At the SCAN level, neutral V(Pb) in LiNbO3-type ZnPbO3 (simulation box of 40 atoms) shows a M_tot per cell of 4 μ_B and a largest local spin magnetic moment μ_spin of 0.663 μ_B.
At the M05 level, Nb(U) in Cs2US4 (I4/mmm) (substitution level 1/5) (remark: doubtful) shows a M_tot per cell of 1 μ_B.